Calculated properties

At the rSCAN level, monoclinic CsLaNi₄As₄ (C2/m) shows an electronic density of states near the Fermi level (within about 0.2 eV) of 0.658 states/eV per atom.
According to GGA-PBEsol, tetragonal ScSbGe₂Te₂ (P4mm) ((001) plane strained biaxially by +1%, remaining dimensions unchanged) (remark: doubtful) has an electronic density of states near the Fermi level (within about 0.2 eV) of 0.506 states/eV per atom.
At the vdW-DF level, PdCuNiSn (F-43m) (at 2.5 GPa) shows an electronic density of states near the Fermi level (within about 0.2 eV) of 0.574 states/eV per atom and a mean Fermi velocity ⟨vF⟩ of 6.215 10⁵ m/s.
According to r²SCAN+rVV10, trigonal Ge₂Al₂S₅ (P3̄m1) (remark: doubtful) has an electronic density of states near the Fermi level (within about 0.2 eV) of 0.028 states/eV per atom.
At the GGA-PBE level, HfVPtSe6 (P3m1) shows an electronic density of states near the Fermi level (within about 0.2 eV) of 0.326 states/eV per atom, a degree of spin polarisation around EF of 65.10 % and a largest on-site spin moment of 1.837 μB.
According to GGA-PBEsol, Ni2CuAl2 (I4/mmm) (remark: doubtful) has an electronic density of states near the Fermi level (within about 0.2 eV) of 0.413 states/eV per atom.
According to GGA-PBE, InAgO (Cmme) (at 9 GPa) has an electronic density of states near the Fermi level (within about 0.2 eV) of 0.109 states/eV per atom.
According to DFT-LDA, tetragonal CeLaTa₂Se₂ (P4mm) (lattice parameters set to CeLaTa₂Te₂ values) (remark: doubtful) has an electronic density of states near the Fermi level (within about 0.2 eV) of 1.482 states/eV per atom.
At the r²SCAN level, tetragonal LaRhAs (I4₁md) (uniaxial ε_[110] = +3%, ε⊥ = 0) shows an electronic density of states near the Fermi level (within about 0.2 eV) of 0.536 states/eV per atom, an elastic strain energy of 8.438 meV atom⁻¹ and a σ_uniaxial (tensile > 0) of 4.070 GPa.
According to DFT-LDA, cubic BaSrNiAsO₆ (F4̄3m) (uniaxial [001] strain of +3%) (remark: doubtful) has an electronic density of states near the Fermi level (within about 0.2 eV) of 0.519 states/eV per atom.
At the GGA-PBEsol level, trigonal PbTaCSn (P3m1) shows an electronic density of states near the Fermi level (within about 0.2 eV) of 0.630 states/eV per atom.
According to AM05, orthorhombic HfZrTiN₃ (Imm2) (uniaxial [100] strain of +1.5%) has an electronic density of states near the Fermi level (within about 0.2 eV) of 0.377 states/eV per atom.
At the r²SCAN+rVV10 level, CdAc4HgGe2 (R-3m) shows an electronic density of states near the Fermi level (within about 0.2 eV) of 0.839 states/eV per atom.
At the GGA-PBE level, hexagonal TaAs (P6̄2m) shows an electronic density of states near the Fermi level (within about 0.2 eV) of 0.384 states/eV per atom, a Hill-averaged shear modulus GH of 41.19 GPa, a Hill Young's modulus EH of 112.3 GPa, a second-order elastic constant C11 of 171.3 GPa, a second-order elastic constant C12 of 128.1 GPa and a second-order elastic constant C13 of 99.60 GPa.
At the GGA-PBEsol level, rhombohedral Si₄GeSn₃ (R3m) shows an electronic density of states near the Fermi level (within about 0.2 eV) of 0.181 states/eV per atom.
According to LAK, orthorhombic WTi₃Si₄ (Pmm2) (at 8 GPa) has an electronic density of states near the Fermi level (within about 0.2 eV) of 0.403 states/eV per atom.
According to r²SCAN, tetragonal AlInMnNi (P4/mmm) ((001) plane strained biaxially by +3%, remaining dimensions unchanged) has an electronic density of states near the Fermi level (within about 0.2 eV) of 0.453 states/eV per atom, a degree of spin polarisation around EF of -9.87 % and a largest on-site spin moment of 3.546 μB.
According to rSCAN, hcp Cu (P6₃/mmc) has an electronic density of states near the Fermi level (within about 0.2 eV) of 0.305 states/eV per atom and a mean Fermi velocity ⟨vF⟩ of 10.67 10⁵ m/s.
According to vdW-DF, tetragonal NbWO₅ (I4mm) (lattice parameters set to TiWO₅ values) has an electronic density of states near the Fermi level (within about 0.2 eV) of 0.273 states/eV per atom.
At the r²SCAN level, auricupride (Cu₃Au) shows an electronic density of states near the Fermi level (within about 0.2 eV) of 0.282 states/eV per atom and a mean Fermi velocity ⟨vF⟩ of 9.080 10⁵ m/s.
At the PBE+D3 level, trigonal Ge₃C (P3m1) shows an electronic density of states near the Fermi level (within about 0.2 eV) of 0.133 states/eV per atom.
At the GGA-PBEsol level, rhombohedral IrCo₃ (R3̄m) (remark: doubtful) shows an electronic density of states near the Fermi level (within about 0.2 eV) of 1.383 states/eV per atom.
According to GGA-PBEsol, orthorhombic IrNiSi₂ (Pmn2₁) ((001) plane strained biaxially by +3%, remaining dimensions unchanged) has an electronic density of states near the Fermi level (within about 0.2 eV) of 0.186 states/eV per atom, an elastic strain energy of 33.29 meV atom⁻¹ and an avg. in-plane stress (+ = tension) of 12.72 GPa.
At the GGA-PBE level, tetragonal MnCoNi₆ (P4/mmm) (uniaxial [001] strain of +2%) shows an electronic density of states near the Fermi level (within about 0.2 eV) of 1.095 states/eV per atom, a degree of spin polarisation around EF of -63.81 % and a largest on-site spin moment of 3.189 μB.
According to r²SCAN, orthorhombic Ti₄VCN₄ (Immm) (-1.6% (001) biaxial strain) has an electronic density of states near the Fermi level (within about 0.2 eV) of 0.428 states/eV per atom, an elastic strain energy of 9.989 meV atom⁻¹ and an avg. in-plane stress (+ = tension) of -10.70 GPa.
According to GGA-PBE, ZnSe (P63/mmc) has an electronic density of states near the Fermi level (within about 0.2 eV) of 0.093 states/eV per atom and an energy difference ΔE with respect to the zincblende phase of 319.1 meV atom⁻¹.
At the GGA-PBE level, tetragonal WCu (P4/nmm) shows an electronic density of states near the Fermi level (within about 0.2 eV) of 0.526 states/eV per atom and a mean Fermi velocity ⟨vF⟩ of 3.999 10⁵ m/s.
At the vdW-DF-C09 level, Ag3Cu3Sn2 (Pm) (+1.5% biaxial strain in the (001) plane) shows an electronic density of states near the Fermi level (within about 0.2 eV) of 0.246 states/eV per atom.
According to GGA-PBEsol, orthorhombic LaPt₂GeSn (Pmm2) has an electronic density of states near the Fermi level (within about 0.2 eV) of 0.550 states/eV per atom.
At the DFT-LDA level, NbWS3Se (P3m1) (+1% biaxial strain in the (0001) plane) shows an electronic density of states near the Fermi level (within about 0.2 eV) of 0.466 states/eV per atom.
At the GGA-PBEsol level, tetragonal ScIrSi₃ (I4mm) (uniaxial [110] strain of +1.5%) shows an electronic density of states near the Fermi level (within about 0.2 eV) of 0.324 states/eV per atom, an elastic strain energy of 1.010 meV atom⁻¹ and a σ_uniaxial (tensile > 0) of 1.409 GPa.
According to DFT-LDA, CoNiSnSi (P4mm) (-1.5% biaxial strain in the (001) plane) (remark: doubtful) has an electronic density of states near the Fermi level (within about 0.2 eV) of 0.523 states/eV per atom.